Simulation summary

| Formula | Symmetry | System | Method | Remark | Calculated energy band gap [eV] | measured |
|---|---|---|---|---|---|---|
| CO2-III | Cmce, #64 | -2.4% uniaxial strain along [100] | DD-r2SCANH | - | 11.84 | - |
| AgAlSnSe4 | I-4, #82 | - | HSE03 | - | 1.98 | AgAlSnSe4 (tetragonal): band gap 1.85 eV |
| Zn3Hg3Se5Te | C2/m, #12 | - | BLYP | - | 0.00 | - |
| orthorhombic MgSiN2 | Pna21 | +1.6% uniaxial strain along [001], other dimensions held | DD-RSH-CAM | - | 6.26 | unstrained MgSiN2 (Pna21): band gap 5.6 eV (X-ray emission and absorption) |
| Ni2MoTe6 | C2/m, #12 | - | r2SCAN+rVV10 | not the ground state | 0.00 | - |
| Zr3PdNiCuAl3 | P-6, #174 | -0.75% biaxial strain in the (11-20) plane | HSE | - | 0.00 | - |
| Mg2SiS4 | P-3m1 | +2% uniaxial strain along [11-20] | PBE0 | - | 4.04 | - |
| Sc2IrAgAl4 | Amm2 | - | GGA-PBEsol | - | 0.00 | - |